First-principles data

Formula, Space group, System, Functional, Remark, Result
H4Pb2CuO4Br2, "P4mm, tetragonal", at the lattice parameters of H4Pb2CuO4Cl2, r²SCAN, -, net spin moment 0.1 Bohr magnetons per atom
Sr2CoSbO6, "I4/m, tetragonal", -, GGA-PBEsol, not the ground state, "near-Fermi-level density of states (DOS, window half-width ≈ 0.2 eV) 0.752 states/eV per atom; DOS spin polarization near E_F -62.45 %; largest single-site spin moment (m_max) 2.424 μB"